Simulation summary

Q: What does r²SCAN give for CsLaP4O12 in P2_1?
A: The ΔHf is -2.67 eV atom⁻¹.

Q: What does r2SCAN+rVV10 give for CsYHgSe3 (cesium yttrium mercury selenide) in Cmcm?
A: The ΔHf is -1.46 eV atom⁻¹.

Q: What does DD-RSH-CAM with spin-orbit coupling give for PbCN2 in C2/m?
A: The calculated bandgap difference (lowest direct − fundamental, DD-RSH-CAM) is 0.20 eV.

Task: estimate the r2SCAN+rVV10 result for BaBeSiO4 in P31c.
Answer: magnetization M 0.00 Bohr magnetons per atom